Calculated properties

According to r²SCAN, Mg2ZrS4 (C2/m) has a heat of formation of -1.66 eV per atom. According to r2SCAN+rVV10, 6R-I$_{2}$Pb has a heat of formation of -1.00 eV per atom. Measurements on I2Pb (P-3m1) find a formation enthalpy of -41.9 kcal/mol (298 K). At the HSE06 level, TiNbPtAl5 (Pmm2) shows a heat of formation of -0.60 eV per atom. According to HSE06, Au$_{2}$CdGeSe$_{2}$Te$_{2}$ (C2) (remark: doubtful: it includes the strain energy of another functional's geometry) has a heat of formation of -0.21 eV per atom. At the vdW-DF3-opt2 level, BaPdSiZn$_{2}$ (I4mm) shows a heat of formation of -0.44 eV per atom. At the r²SCAN level, HfN$_{2}$Zr (Pmmn) shows a heat of formation of -2.00 eV per atom. At the r2SCAN+rVV10 level, CuRuSi$_{2}$Sr$_{2}$ (P$\bar{4}$m2) (remark: doubtful: it includes the strain energy of another functional's geometry) shows a heat of formation of -0.42 eV per atom. According to SCAN+rVV10, CdMg4S4Se (I-4m2) has a heat of formation of -1.46 eV per atom. At the TPSS level, AuIn$_{2}$Ir (Fm$\bar{3}$m) shows a heat of formation of -0.01 eV per atom. At the PBEsol level, SnSr$_{2}$ (Fm$\bar{3}$m) shows a heat of formation of -0.61 eV per atom. At the r2SCAN+SOC level, SnSrZn (P6$_{3}$/mmc) shows a heat of formation of -0.62 eV per atom. At the HSE06 level, BePb$_{3}$STe$_{3}$ (R3m) shows a heat of formation of -0.35 eV per atom. At the LDA level, Al$_{3}$InP$_{2}$Sb$_{2}$ (C2) shows a heat of formation of -0.33 eV per atom. At the PET-MAD-S 1.6 (machine-learned potential) level, Sn4S7Te (Pm) (remark: doubtful: it includes the strain energy of another functional's geometry) shows a heat of formation of -0.45 eV per atom. At the PBEsol level, BaP$_{2}$S$_{8}$Ti (P$\bar{3}$) shows a heat of formation of -0.86 eV per atom. According to r²SCAN, CdSc2O4 (Fd-3m) has a heat of formation of -3.12 eV per atom.